Calculated properties

At the HSE06+D3(BJ) level, Mo1 Se4 W1 [P-6m2] (remark: without LO-TO splitting) shows a highest zone-center phonon frequency of 377 cm⁻¹.

At the HSE06 level, F6 In1 Mo1 Zn1 [P312] (remark: without LO-TO splitting) shows a highest zone-center phonon frequency of 500 cm⁻¹.

According to PBEsol, Ca2 Cu3 [P-3m1] (remark: without LO-TO splitting) has a highest zone-center phonon frequency of 244 cm⁻¹.

According to PBEsol, B5PAsSb3 [R3m] (remark: without LO-TO splitting) has a highest zone-center phonon frequency of 753 cm⁻¹.

At the MACE-MPA-0 (machine-learned potential) level, B2 Mn3 Pt1 [Fmm2] (remark: without LO-TO splitting) shows a highest zone-center phonon frequency of 495 cm⁻¹.

At the r²SCAN level, Ba1 La1 Si2 Zn2 [P-3m1] (biaxial ε$_∥$ = -1%, (0001) plane) (remark: without LO-TO splitting) shows a highest zone-center phonon frequency of 313 cm⁻¹.

According to Stillinger-Weber (force field), Cd1 Hg1 Te3 Zn1 [Imm2] (remark: without LO-TO splitting) has a highest zone-center phonon frequency of 258 cm⁻¹.

According to PBEsol, I5 K2 Li3 [C2/m] (remark: without LO-TO splitting) has a highest zone-center phonon frequency of 317 cm⁻¹.

At the MACE-MPA-0 (machine-learned potential) level, Hf3 In1 Ti2 [Cmmm] (remark: without LO-TO splitting) shows a highest zone-center phonon frequency of 180 cm⁻¹.

At the SevenNet-l3i5 (machine-learned potential) level, BaMg2S3 [Immm] (remark: without LO-TO splitting) shows a highest zone-center phonon frequency of 308 cm⁻¹.

According to PBEsol, InGaAl2P4 [I-4] (remark: without LO-TO splitting) has a highest zone-center phonon frequency of 444 cm⁻¹.

At the r²SCAN level, As1 O6 Pb1 V1 [P312] (remark: without LO-TO splitting) shows a highest zone-center phonon frequency of 725 cm⁻¹.